We ran r²SCAN+SOC on Cu3BiTe4 in I4/mmm and found that its density of states within about 0.2 eV of the Fermi energy is 0.569 states/eV per atom.
When GeP in R3m is calculated with rVV10, the density of states within about 0.2 eV of the Fermi energy is 0.071 states/eV per atom.